Simulation summary

When BaFeH8Mg2 (P-3m1, trigonal) is calculated with PET-OMat-S (machine-learned potential), the cell volume per atom is 10 Å3/atom.

We ran r²SCAN+SOC on the GeHgSr2 (110) surface (Fm-3m, cubic) (5.5-Å-thick slab) and found that its surface formation energy is 0.6 J/m^2.